DFT results

Crystal & Case & Method & Remark & Energy of the transition state less that on the clean surface, both relative to the gas [eV] \\
\hline
decomposition of surface-bound SiH(CH$_{3}$)$_{3}$ to surface-bound Si(CH$_{3}$)$_{3}$ and H on Ir(111) with 7.8 coadsorbed Cl atoms per nm² & 1.03 nm² surface supercell & optB88-vdW//rev-vdW-DF2 & the same calculation in rev-vdW-DF2 missed its lab check on clean surfaces' barriers; the search may have missed a lower arrangement of the layer; the clean surface's value is doubtful & 0.35 \\